1. the transition state of the gas-phase protolysis MoBr4 + HI → MoBr3I + HBr, triplet path: ωB97X-D3(BJ) Mo-Br distance (breaking bond) 2.57 Å, Mo-Br Mayer bond order (breaking bond) 0.63, H-I distance (breaking bond) 2.34 Å, H-I Mayer bond order (breaking bond) 0.17, Mo-I distance (forming bond) 2.71 Å, Mo-I Mayer bond order (forming bond) 0.90
2. intermediate in the gas-phase ligand-exchange reaction MoBr4 + Al(CH3)2Cl → MoBr3Cl + Al(CH3)2Br, on the triplet surface, with both reactant-side and product-side bonds: ωB97X-D3(BJ) Mo-Br distance (bond that the reaction breaks) 2.47 Å, Mo-Br Mayer bond order (bond that the reaction breaks) 0.84, Al-Cl distance (bond that the reaction breaks) 2.24 Å, Al-Cl Mayer bond order (bond that the reaction breaks) 0.69, Mo-Cl distance (bond that the reaction forms) 2.54 Å, Mo-Cl Mayer bond order (bond that the reaction forms) 0.55
3. intermediate in the gas-phase ligand-exchange reaction MoBr4 + BH3 → MoHBr3 + BH2Br, on the triplet surface, with both reactant-side and product-side bonds: ωB97X-V Mo-Br distance (bond that the reaction breaks) 2.75 Å, Mo-Br Mayer bond order (bond that the reaction breaks) 0.43, B-H distance (bond that the reaction breaks) 1.28 Å, B-H Mayer bond order (bond that the reaction breaks) 0.67, Mo-H distance (bond that the reaction forms) 1.94 Å, Mo-H Mayer bond order (bond that the reaction forms) 0.28
4. gas-phase reaction MoO2Br2 + cyclo[OSiH2OSiH2OSiH2] → MoO2(OSiH2OSiH2OSiH2Br)Br, second reactant: a molecular model of a siloxane ring of three Si; surface modeled: silica: ωB97X-D3(BJ) Mo-Br distance (broken bond, in the product) 3.48 Å, Mo-Br Mayer bond order (broken bond, in the product) 0.12, Mo-O distance (new bond in the product) 1.85 Å, Mo-O Mayer bond order (new bond in the product) 0.88, Si-Br distance (new bond in the product) 2.23 Å, Si-Br Mayer bond order (new bond in the product) 1.05
5. the transition state of the gas-phase protolysis MoO2Br2 + CH3OH → MoO2(CH3O)Br + HBr, singlet path: ωB97X-D3(BJ) Mo-Br distance (breaking bond) 2.96 Å, Mo-Br Mayer bond order (breaking bond) 0.41, H-O distance (breaking bond) 1.34 Å, H-O Mayer bond order (breaking bond) 0.26, Mo-O distance (forming bond) 1.96 Å, Mo-O Mayer bond order (forming bond) 0.65
6. gas-phase reaction MoO2Br2 + cyclo[CH2SiH2CH2SiH2] → MoO2(CH2SiH2CH2SiH2Br)Br, second reactant: a molecular model of a carbosilane ring of two Si; surface modeled: a low-k organosilicate: ωB97X-D3(BJ) (remark: the new group bends back onto the metal, which a surface may not allow) Mo-Br distance (broken bond, in the product) 3.45 Å, Mo-Br Mayer bond order (broken bond, in the product) 0.12, Mo-C distance (new bond in the product) 2.08 Å, Mo-C Mayer bond order (new bond in the product) 1.02, Si-Br distance (new bond in the product) 2.24 Å, Si-Br Mayer bond order (new bond in the product) 1.06
7. reactant complex of the gas-phase ligand exchange MoO2Br2 + SiH3N(CH3)2 → MoO2(N(CH3)2)Br + SiH3Br, spin-zero state: ωB97X-D3(BJ) Mo-Br distance (bond that the reaction breaks) 2.49 Å, Mo-Br Mayer bond order (bond that the reaction breaks) 0.89, Si-N distance (bond that the reaction breaks) 1.81 Å, Si-N Mayer bond order (bond that the reaction breaks) 0.80, Mo-N distance (bond that the reaction forms) 2.31 Å, Mo-N Mayer bond order (bond that the reaction forms) 0.43
8. prereaction complex for MoO2Br2(g) + SiF(OSiH3)3(g) → MoO2BrF(g) + SiBr(OSiH3)3(g), singlet; second reactant: a molecular model of a fluoride; surface modeled: silica: ωB97X-D3(BJ) Mo-Br distance (bond that the reaction breaks) 2.39 Å, Mo-Br Mayer bond order (bond that the reaction breaks) 1.06, Si-F distance (bond that the reaction breaks) 1.61 Å, Si-F Mayer bond order (bond that the reaction breaks) 1.03, Mo-F distance (bond that the reaction forms) 2.81 Å, Mo-F Mayer bond order (bond that the reaction forms) 0.09